SnPtS4 [P2/m], sheet, 2 layers; optB86b-vdW; ionization potential: 6.2 eV
In6PN5 [P31m], (10-10) surface, 16.4 Å film; HSE06; ionization potential: 5.4 eV